First-principles data

At the DFT-LDA level, orthorhombic TiSnS$_4$ in Imma, no. 74 (+0.5% [001] uniaxial strain) shows a ΔE vs. the undeformed cell of 0.077 meV per atom and a uniaxial tensile stress (negative in compression) of 0.249 GPa.